crystal  system  theory  remark  result
SiH2I2* → SiH2I* + I* on Br-precovered, Si-terminated tetragonal WSi2(112) (6.4 Br/nm²)  1.24 nm² of surface per periodic cell  RPBE//rev-vdW-DF2  the surface itself rearranges; the layer rearranges into a higher form than its reference, and a lower one may exist; the layer has a lower arrangement that the search missed  activation energy of the reverse reaction from the separately adsorbed products 1.23 eV
elementary step HCOOH* → HCOO* + H* on Cl-covered Mo(321) with 7.2 preadsorbed Cl atoms per nm²  1.11 nm² of surface per periodic cell  r2SCAN+rVV10//rev-vdW-DF2  the same calculation in rev-vdW-DF2 missed its lab check on clean surfaces' barriers  activation energy of the reverse reaction from the separately adsorbed products 1.28 eV; TS energy shift, covered minus clean surface, gas-referenced 0.52 eV
reaction AlH(CH3)2* → Al(CH3)2* + H* on Al-terminated θ-CuAl2(001) precovered with 2.2 dmap per nm²  1.83 nm² cell, dmap: 1-dimethylamino-2-propoxide  rev-vdW-DF2  this method missed its lab check on clean surfaces' barriers; the surface itself rearranges  activation energy of the reverse reaction from the separately adsorbed products 0.39 eV; transition-state energy referenced to the vapour-phase reactant -0.83 eV
reaction Al(CH3)3* → Al(CH3)2* + CH3* on Al-terminated RuAl(100) whose surface already holds 6.5 CH3 per nm²  1.07 nm² of surface per periodic cell  optB88-vdW//rev-vdW-DF2  the same calculation in rev-vdW-DF2 missed its lab check on clean surfaces' barriers; the layer rearranges into a higher form than its reference, and a lower one may exist; an adsorbed state may be short-lived; only an estimate, as no saddle converged  activation energy of the reverse reaction from the separately adsorbed products 0.67 eV
dissociation of adsorbed SiH2Cl2 into adsorbed SiHCl2 and adsorbed H on the Si-terminated (011) surface of IrSi (b < a < c setting) precovered with 7.6 Si per nm²  1.57 nm² of surface per periodic cell  RPBE//rev-vdW-DF2  a pose with a barely broken bond is lower; an adsorbed state may be short-lived  activation energy of the reverse reaction from the separately adsorbed products 1.20 eV
reaction Ni(dmap)2* → Ni(dmap)* + dmap* on Ni/Si-terminated NiSi(111) precovered with 13.0 Si per nm²  1.54 nm² cell, dmap: 1-dimethylamino-2-propoxide  r2SCAN+rVV10//rev-vdW-DF2  the same calculation in rev-vdW-DF2 missed its lab check on clean surfaces' barriers; the surface itself rearranges; the search may have missed a lower arrangement of the layer  activation energy of the reverse reaction from the separately adsorbed products 3.93 eV
SiH3–Cl bond-breaking step SiH3Cl* → SiH3* + Cl* on Ni-terminated δ-Ni2Si(100) (b < a < c) with 13.4 Si nm⁻² preadsorbed  1.05 nm² of surface per periodic cell  optB88-vdW//rev-vdW-DF2  the same calculation in rev-vdW-DF2 missed its lab check on clean surfaces' barriers; the surface itself rearranges  activation energy of the reverse reaction from the separately adsorbed products 1.86 eV
SiH3CH3* → CH3* + SiH3* on C54-TiSi2(111) (Si-terminated) with 4.4 CH3CH(CH3)O/nm² preadsorbed  1.36 nm² of surface per periodic cell  RPBE//rev-vdW-DF2  the surface itself rearranges; the layer rearranges into a higher form than its reference, and a lower one may exist; an adsorbed state may be short-lived; the layer has a lower arrangement that the search missed; counts from the reactant's rearranged layer; the top may be too high, as its layer is in a higher form than the reactant's; the search may have missed a lower arrangement of the layer  activation energy of the reverse reaction from the separately adsorbed products 0.13 eV